Calculated properties

| crystal | space group | case | functional | remark | result | experiment |
|---|---|---|---|---|---|---|
| orthorhombic CaZrS<sub>3</sub> | Pnma | substitutional phosphorus impurity at the sulfur site (P<sub>S</sub>) (next to 2 Zr), 1 out of 24 | DFT (PBEsol) | - | substitution energy E<sub>sub</sub> 2.45 eV | - |
| tetragonal YScInN<sub>3</sub>(110) surface | I4mm | t<sub>film</sub> = 4.7 Å | hybrid DFT (HSE06) | - | calculated direct gap E<sub>g</sub>,dir 1.549 eV | - |
| rocksalt CdO(001) surface | - | t<sub>film</sub> = 18.8 Å | DFT (PBEsol) | doubtful | E<sub>vac</sub> − E<sub>F</sub> 4.93 eV | - |
| In4TeSeS2 | Cm | - | PET-OMAD-S+D3(BJ) (machine-learned potential) | without LO-TO splitting | highest optical phonon frequency at Γ 290 cm^-1 | - |
| MgF2 | Pa-3 | (001) surface, 5.0 Å film | PBE0@PBE | - | calculated direct gap E<sub>g</sub>,dir 8.658 eV | bulk MgF2 (P42/mnm): band gap 12.0 eV |
| tetragonal MoGeSi | I4mm | substitutional tungsten impurity at the molybdenum site (W<sub>Mo</sub>), 1 out of 9 | PET-MAD-S 1.6 (machine-learned potential) | - | substitution energy E<sub>sub</sub> 0.57 eV | - |
| monoclinic Ni<sub>2</sub>Cu<sub>5</sub> | C2/m | - | DFT (PBEsol) | - | cell volume per atom 11.0 Å³/atom | - |
| Al3BN4 | - | sheet | hybrid DFT (HSE06) | - | E<sub>vac</sub> − E<sub>CBM</sub> 2.06 eV | - |